{"compound": "Mg2GeS4", "space_group": "P-3m1", "system": "on the lattice of Mg2SiS4", "method": "GLLB-SC", "hole eff. mass (directional harmonic avg.) [m_e]": 2.809}
{"compound": "trigonal Yb2O2Te", "space_group": "No. 164", "system": "at p = 3 GPa", "method": "r2SCAN-L", "remark": "4f levels left out", "hole eff. mass (directional harmonic avg.) [m_e]": 0.378}
{"compound": "tetragonal Mg2CdHgTe4", "space_group": "No. 82", "system": "biaxially strained by -3% in the (001) plane", "method": "WC", "hole eff. mass (directional harmonic avg.) [m_e]": 0.249}
{"compound": "cubic Lu2Pt2O7", "space_group": "No. 227", "system": "biaxially strained by -2.4% in the (111) plane", "method": "DFT-r2SCAN", "hole eff. mass (directional harmonic avg.) [m_e]": 1.421, "median photon energy of the optical transitions [eV]": 6.001, "energy relative to the unstrained structure [meV atom⁻¹]": 18.57, "average in-plane normal stress (+ tensile, − compressive) [GPa]": -10.22}
{"compound": "monoclinic C7H4I2Se", "space_group": "No. 11", "system": "in the unit cell of C7H4Br2Se", "method": "PBEsol+D3(BJ)", "remark": "doubtful", "hole eff. mass (directional harmonic avg.) [m_e]": 1.175}
{"compound": "monoclinic SrPbZr3O8", "space_group": "No. 8", "method": "DFT-PBEsol", "remark": "doubtful", "hole eff. mass (directional harmonic avg.) [m_e]": 1.348}
{"compound": "trigonal W2Mo2Se3Te5", "space_group": "No. 156", "system": "biaxially strained by -4.5% in the (0001) plane", "method": "optB88-vdW", "hole eff. mass (directional harmonic avg.) [m_e]": 0.556}
{"compound": "tetragonal Hg2Mg5S7", "space_group": "No. 119", "method": "DFT-r2SCAN", "hole eff. mass (directional harmonic avg.) [m_e]": 0.749, "VRH shear modulus G [GPa]": 18.82, "Young's modulus E in the Hill approximation [GPa]": 51.07, "elastic constant C11 [GPa]": 91.30, "elastic constant C12 [GPa]": 35.34}
{"compound": "rhombohedral BaSrSTe", "space_group": "No. 160", "method": "DFT (LDA)", "hole eff. mass (directional harmonic avg.) [m_e]": 0.446, "VRH shear modulus G [GPa]": 25.87, "Young's modulus E in the Hill approximation [GPa]": 65.15, "elastic constant C11 [GPa]": 76.35, "elastic constant C12 [GPa]": 24.86}
{"compound": "rhombohedral PtPbH6", "space_group": "No. 166", "method": "DFT-r2SCAN", "hole eff. mass (directional harmonic avg.) [m_e]": 1.147}
{"compound": "monoclinic CdMnTe2", "space_group": "No. 8", "method": "DFT-PBEsol", "hole eff. mass (directional harmonic avg.) [m_e]": 0.499, "largest single-site spin moment (m_max) [μB]": 4.116}
{"compound": "SiCl4", "space_group": "I-43m", "method": "r2SCAN+rVV10", "hole eff. mass (directional harmonic avg.) [m_e]": 1.996, "median photon energy of the optical transitions [eV]": 10.98}
{"compound": "orthorhombic Zn5CdGeO8", "space_group": "No. 71", "method": "DFT-PBEsol", "remark": "doubtful", "hole eff. mass (directional harmonic avg.) [m_e]": 0.771}
{"compound": "rhombohedral Na2LiCu3C6", "space_group": "No. 155", "system": "in the unit cell of Na2LiAu3C6", "method": "DFT-r2SCAN", "remark": "doubtful", "hole eff. mass (directional harmonic avg.) [m_e]": 1.905}
{"compound": "tetragonal CuCd2GaS4", "space_group": "No. 121", "method": "DFT-PBEsol", "hole eff. mass (directional harmonic avg.) [m_e]": 0.391}
{"compound": "monoclinic AuInGeSe2S2", "space_group": "No. 5", "system": "uniaxial [100] strain of +0.8%", "method": "DFT-PBEsol", "remark": "doubtful", "hole eff. mass (directional harmonic avg.) [m_e]": 0.204}
{"compound": "orthorhombic Li12As2BiP", "space_group": "No. 44", "system": "uniaxial [010] strain of -2.4%", "method": "DFT-PBEsol", "remark": "doubtful", "hole eff. mass (directional harmonic avg.) [m_e]": 0.405}
{"compound": "tetragonal Hg2PbSiP4", "space_group": "No. 82", "method": "DFT-r2SCAN", "remark": "doubtful: the gap is so narrow that the bands may be inverted", "hole eff. mass (directional harmonic avg.) [m_e]": 0.058}
{"compound": "Ag2MgZrSeS3", "space_group": "Pm", "method": "DFT (LDA)", "remark": "doubtful", "hole eff. mass (directional harmonic avg.) [m_e]": 0.443}
{"compound": "Sr2MgS3", "space_group": "P-3m1", "method": "DFT (LDA)", "hole eff. mass (directional harmonic avg.) [m_e]": 0.472}
{"compound": "C2H6Br5SeTa", "space_group": "Cmc21", "system": "+0.8% biaxial strain in the (100) plane", "method": "r2SCAN+D3(BJ)", "hole eff. mass (directional harmonic avg.) [m_e]": 2.691, "energy relative to the unstrained structure [meV atom⁻¹]": 0.136, "average in-plane normal stress (+ tensile, − compressive) [GPa]": 0.170}
{"compound": "tetragonal RbKMgSnTe4", "space_group": "No. 89", "method": "DFT-r2SCAN", "hole eff. mass (directional harmonic avg.) [m_e]": 0.774, "configurational energy (I222 ordering taken as zero) [meV atom⁻¹]": 10.11}
{"compound": "Ca2ZnWO6", "space_group": "I4/m", "system": "on the lattice of Sr2ZnWO6", "method": "DFT-PBEsol", "remark": "doubtful", "hole eff. mass (directional harmonic avg.) [m_e]": 6.503}
{"compound": "NaBrF", "space_group": "I4/mmm", "method": "r2SCAN-L", "hole eff. mass (directional harmonic avg.) [m_e]": 1.226}
{"compound": "zinc-blende CdSe", "space_group": "F-43m", "method": "GLLB-SC", "hole eff. mass (directional harmonic avg.) [m_e]": 0.236, "experiment": "CdSe (P63mc): hole mass 0.6 m_e (density-of-states)"}
{"compound": "monoclinic BaSiTe3", "space_group": "No. 12", "method": "DFT-r2SCAN", "hole eff. mass (directional harmonic avg.) [m_e]": 0.499}
{"compound": "Cd2SeTe", "space_group": "P-4m2", "system": "+1% uniaxial strain along [100]", "method": "DFT-r2SCAN", "hole eff. mass (directional harmonic avg.) [m_e]": 0.218, "energy relative to the unstrained structure [meV atom⁻¹]": 0.343, "σ_uniaxial (tensile > 0) [GPa]": 0.411}
{"compound": "tetragonal KAlSiO4", "space_group": "No. 82", "system": "under biaxial strain of -1.5% in the (001) plane, other dimensions fixed", "method": "DFT-r2SCAN", "hole eff. mass (directional harmonic avg.) [m_e]": 2.542, "median photon energy of the optical transitions [eV]": 13.90, "energy relative to the unstrained structure [meV atom⁻¹]": 3.650, "average in-plane normal stress (+ tensile, − compressive) [GPa]": -2.241}
{"compound": "monoclinic C2N4O4S3", "space_group": "No. 15", "system": "at p = 3 GPa", "method": "DFT (LDA)", "hole eff. mass (directional harmonic avg.) [m_e]": 1.679}
{"compound": "triclinic C2H6N10O2", "space_group": "No. 2", "system": "at p = 4.5 GPa", "method": "r2SCAN+D3(BJ)", "remark": "doubtful: two programs disagree under rVV10", "hole eff. mass (directional harmonic avg.) [m_e]": 2.382}
{"compound": "tetragonal Cu2CaGeTe4", "space_group": "No. 121", "method": "DFT-PBEsol", "remark": "doubtful", "hole eff. mass (directional harmonic avg.) [m_e]": 0.469}
{"compound": "cubic Pb2AlTaO6", "space_group": "No. 225", "method": "mBJ", "hole eff. mass (directional harmonic avg.) [m_e]": 0.539, "median photon energy of the optical transitions [eV]": 7.286}